DFT results

Cd₉K₁₄Tl₂₁ (P6̄2m) / DFT (r2SCAN) / formation energy: -0.18 eV per atom